First-principles data

## HgIn4Sb4Te [R3m, #160]
r²SCAN results
energy of formation: -0.24 eV/atom

## Heusler Ni2TiAl
r²SCAN results
shear modulus: 72 GPa
Young's modulus: 190 GPa
measured: Ni2TiAl (phase not stated): Young's modulus 262.3 GPa (reaction phase in brazed joint, nanoindentation)